* Ba2SnTiO6 (Amm2), neutral Ti-on-Ba antisite, 30-atom cell: r²SCAN (remark: doubtful: the moment doesn't fit the electron count, so bands are partly filled on this k-mesh) M_tot per cell 1.669 Bohr magnetons, maximum local spin moment 0.683 Bohr magnetons
* InAl3NAs3 (Cm), neutral As vacancy (site 1 of 2), 32-atom cell: PBEsol (remark: doubtful) M_tot per cell 0.334 Bohr magnetons, maximum local spin moment 0.021 Bohr magnetons
* CuPt-ordered InGaAs2 (R3m), neutral As-on-In antisite, 28-atom cell: PBE (remark: doubtful) M_tot per cell 0.248 Bohr magnetons, maximum local spin moment 0.040 Bohr magnetons
* ordered Si0.5Ge0.5 (Pmc21), neutral silicon vacancy (V_Si) (next to 3 Ge and 1 Si), 24-atom cell: LDA M_tot per cell 0.000 Bohr magnetons, maximum local spin moment 0.000 Bohr magnetons
* GeBi2Te4, neutral bismuth on the tellurium site (Bi_Te) (6-fold site) in a sheet, under +1% of biaxial strain in its plane, 28-atom cell: PW91 (remark: doubtful) M_tot per cell 0.991 Bohr magnetons, maximum local spin moment 0.218 Bohr magnetons
* BiSb3Se2Te4, antimony-site tin (Sn_Sb) (site 1 of 3) in a sheet, 1 in 6: PBEsol (remark: doubtful: the moment doesn't fit the electron count, so bands are partly filled on this k-mesh) M_tot per cell 0.566 Bohr magnetons, maximum local spin moment 0.067 Bohr magnetons
* Ni3TeO6 (R3), Fe substituting for Ni (site 3 of 3), 1 in 12: PBE M_tot per cell 10.07 Bohr magnetons, maximum local spin moment 3.682 Bohr magnetons
* AlS, aluminum-site cadmium (Cd_Al) in a sheet, 1 in 18: HSE06 (remark: doubtful) M_tot per cell 1 Bohr magnetons
* ordered WS0.5Se1.5 (P3m1), neutral tungsten vacancy (V_W) (next to 6 Se), 24-atom cell: PBE+D3(BJ) (remark: doubtful: the moment doesn't fit the electron count, so bands are partly filled on this k-mesh) M_tot per cell 0.746 Bohr magnetons, maximum local spin moment 0.058 Bohr magnetons
* TaCrO4 (Cmmm), tantalum-site tin (Sn_Ta), under -3% of biaxial strain in the (001) plane ({001} on the underlying tetragonal axes), 1 in 4: PBEsol M_tot per cell 11 Bohr magnetons, maximum local spin moment 2.800 Bohr magnetons
* CdHfO3 (R3c), neutral Hf vacancy, 70-atom cell: PBEsol M_tot per cell 4 Bohr magnetons, maximum local spin moment 0.385 Bohr magnetons
* ordered In0.2Ga0.4Al0.4As (R3m), arsenic-site germanium (Ge_As) (next to 4 Al), 20% Ge: r2SCANh (remark: doubtful) M_tot per cell 0.000 Bohr magnetons, maximum local spin moment 0.000 Bohr magnetons
* Sc2TaNbO8 (P2), neutral Sc vacancy (site 2 of 2), 24-atom cell: optB88-vdW M_tot per cell 3 Bohr magnetons, maximum local spin moment 0.899 Bohr magnetons
* tetragonal perovskite TiBaO3, neutral barium vacancy (V_Ba), 30-atom cell: PBE (remark: doubtful) M_tot per cell 0.257 Bohr magnetons, maximum local spin moment 0.082 Bohr magnetons
* GeSiN2O (Cm), neutral germanium vacancy (V_Ge), 30-atom cell: r2SCAN+rVV10 M_tot per cell 4 Bohr magnetons, maximum local spin moment 0.755 Bohr magnetons
* ordered In0.8Ga0.2As (Cm), neutral arsenic on the indium site (As_In) (site 1 of 4), 30-atom cell: PBEsol (remark: doubtful) M_tot per cell 0.221 Bohr magnetons, maximum local spin moment 0.023 Bohr magnetons
* NaMgAs (P4/nmm), neutral As interstitial, 48-atom cell: AM05 M_tot per cell 0.986 Bohr magnetons, maximum local spin moment 0.143 Bohr magnetons
* ordered MoS1.5Te0.5 (P3m1), neutral copper interstitial (Cu_i), 24-atom cell: vdW-DF (remark: doubtful) M_tot per cell 0.006 Bohr magnetons, maximum local spin moment 0.002 Bohr magnetons
* β-Si3N4, silicon-site bismuth (Bi_Si), 1 in 12: LDA (remark: doubtful) M_tot per cell 0.500 Bohr magnetons, maximum local spin moment 0.075 Bohr magnetons
* ordered Ga0.5Al0.5N (P3m1), neutral aluminum vacancy (V_Al), 36-atom cell: PBEsol (remark: doubtful: the moment doesn't fit the electron count, so bands are partly filled on this k-mesh) M_tot per cell 0.588 Bohr magnetons, maximum local spin moment 0.467 Bohr magnetons
* ordered Ge0.5Si2.5N4 (Pm), nitrogen-site carbon (C_N) (site 1 of 8), 1 in 16: PBE M_tot per cell 0.999 Bohr magnetons, maximum local spin moment 0.363 Bohr magnetons
* monoclinic Zn3CoO4 (#6), substitutional boron impurity at the zinc site (site 3 of 3), substituted fraction x = 1/12: PBEsol M_tot per cell 0.000 Bohr magnetons, maximum local spin moment 2.141 Bohr magnetons
* ordered Sc0.25Al0.75N (Pm-3m), nitrogen-site silicon (Si_N) (next to 6 Al), 1 in 16: PBEsol M_tot per cell 1 Bohr magnetons, maximum local spin moment 0.274 Bohr magnetons
* BBe₂F₂KO₃ (R32), Zn replacing B, sublattice concentration 1/4: r²SCAN M_tot per cell 1 Bohr magnetons, maximum local spin moment 0.296 Bohr magnetons